ordered Cd0.2Hg0.2Zn0.6S (R3m) by GGA-PBEsol -> calculated min. direct gap 0.715 eV
In7GaSe5S3 (P3m1) by r²SCANh -> calculated min. direct gap 1.280 eV
Mo11Co (Immm) by EAM (force field) -> lowest q = 0 optical phonon frequency ν_opt (minus sign if imaginary) 130.6 cm⁻¹
InB3P2Sb2 (Cmm2) by MACE-MPA-0 (machine-learned potential) (remark: doubtful: it relaxed to a cell whose proportions differ from the given one's by over 8%) -> cell volume per atom 18 Å3/atom
Co3CuAl3 (R3m) by HSE06 -> calculated E_gap 0.0 eV
Hf3Y4 (I4/mmm) by PET-OMat-S (machine-learned potential) -> cell volume per atom 27 Å3/atom
MoV2O6 (P-31m) by MACE-MPA-0 (machine-learned potential) (remark: without LO-TO splitting) -> highest phonon wavenumber at q = 0 (without LO–TO splitting) 443 cm⁻¹
C4N4O4Sn (P21/c) by PET-MAD-S 1.6+D3(BJ) (machine-learned potential) -> cell volume per atom 14 Å3/atom
Bi2AgCa (P4/nmm) by PET-MAD-S 1.6 (machine-learned potential) (remark: without LO-TO splitting) -> highest phonon wavenumber at q = 0 (without LO–TO splitting) 157 cm⁻¹
Li2YScS4 (P2/m) by GGA-PBEsol (remark: doubtful) -> electron effective mass m* 0.51 m0
FeY6As2 (P-62m) by HSE12 -> density of states within about 0.2 eV of the Fermi energy 0.529 states/eV per atom, spin polarisation near the Fermi level -28.26 %, largest local spin magnetic moment μ_spin 2.961 Bohr magnetons
Mo2O3 (R-3c), -2% strain applied along the [11-20] axis by GGA-PBEsol -> density of states within about 0.2 eV of the Fermi energy 0.145 states/eV per atom, strain energy per atom 4.408 meV atom⁻¹, longitudinal stress in uniaxial tension (+) or compression (−) -6.508 GPa
Ni7Pt (P-6m2), biaxially strained by +2.4% in the (0001) plane, cell otherwise fixed by r²SCAN+rVV10 -> density of states within about 0.2 eV of the Fermi energy 1.458 states/eV per atom, spin polarisation near the Fermi level -78.79 %, largest local spin magnetic moment μ_spin 0.866 Bohr magnetons
InB3N4 (Amm2), +0.75% biaxial strain parallel to (010) by TPSS -> cell volume per atom 10 Å3/atom
AuLiKAs (R3m) by HSE06 -> calculated E_gap 0.0 eV
Bi2PbCa4O2 (Pmm2) by GGA-PBEsol -> calculated E_gap 0.5 eV
N (Immm), pressure: 3 GPa by HSE06+D3 (remark: doubtful: two programs disagree under rev-vdW-DF2) -> cell length c 4.419 Å, relative change in volume ΔV/V_0 -26.29 %
Al5AgTi4 (P4/mmm) by GGA-PBEsol -> power reflection coefficient at 589 nm 52.93 %, real refractive index (589 nm) 3.312, extinction coefficient k at 589 nm 3.091, real refractive index (193 nm) 1.328, extinction coefficient k at 193 nm 2.653
Na2LiAu3C6 (R32) by BEEF-vdW -> ΔH_f 0.1 eV/atom
Zn2HfSiO6 (R3) by SevenNet-0 (machine-learned potential) -> lowest q = 0 optical phonon frequency ν_opt (minus sign if imaginary) 83.43 cm⁻¹
ordered Zn0.5Cd0.5S0.75Se0.25 (Pmm2) by GGA-PBEsol -> harmonic mean of the directional hole effective masses 0.276 m0, median of the optical transition energies 5.544 eV
AlGa3P2As2 (R3m) by r²SCAN -> ΔH_f -0.5 eV/atom
1T-HfTe2 by rev-vdW-DF2 -> cell volume per atom 30 Å3/atom
ordered SnSe0.5Te0.5, 2D form by evGW0@r²SCAN -> calculated min. direct gap 1.727 eV
SnCuF6 (P-31c) by r²SCAN+rVV10 -> ΔH_f -2.4 eV/atom
V3CuO8 (C2/m), biaxially strained by +1% in the (010) plane, cell otherwise fixed by r²SCAN+D3(BJ) -> calculated E_gap 0.0 eV
ordered Ta1.75Nb0.25C (Pm) by HSE06 -> cell volume per atom 14 Å3/atom
Al3Cu3Ag (I4mm) by MACE-MPA-0 (machine-learned potential) -> cell volume per atom 14 Å3/atom
CaRb2Se2O8 (R-3m), -0.75% biaxial strain parallel to (0001) by HSE06 -> cell volume per atom 16 Å3/atom
SnIn2AgAu2 (R3m), -3.6% biaxial strain parallel to (0001) by r²SCAN (remark: doubtful) -> strain energy per atom 15.23 meV atom⁻¹
Pt3Fe8Pd (P2/m) by GGA-PBEsol -> cell volume per atom 13 Å3/atom
LuPd3Au (P-1) by PET-OMAD-S (machine-learned potential) -> bulk modulus B 144 GPa